| Crystal | Space group | Functional | Colour CIELAB (L*) | Colour CIELAB (a*) | Colour CIELAB (b*) | Colour CIELAB (C*) |
|---|---|---|---|---|---|---|
| Y₂Pt₃AlSi₄ | P4̄m2 | r2SCAN meta-GGA | 73 | 1 | 1 | 1 |
| PtAuZn | Amm2 | r2SCAN meta-GGA | 80 | 2 | 5 | 6 |
| TmCd₃ | Cmcm | r2SCAN meta-GGA | 81 | 0.00 | 3 | 3 |
| TiFeNiIr | Pmmm | r2SCAN meta-GGA | 85 | -2 | 1 | 2 |